DFT results

amorphous HfO$_2$ surface with an OH density of 6.7 nm⁻², reaction [C6H6N]* + HfI4 → I* + [C6H6N]HfI3 at a full inhibitor layer of aniline (bound by aniline + OH* → C6H6N* + H2O; 4.2 per nm²), less one molecule per cell,, supercell area of 1.19 nm² | HSE06-D3(BJ)//r²SCAN+rVV10 (remark: not checked against measurements; from a constrained structure, not a true saddle; one patch of a glass that a learned potential made; the constraint may raise the top) | transition-state energy (relative to the separated reactants) -0.22 eV | activation barrier (from the adsorbed state) 0.88 eV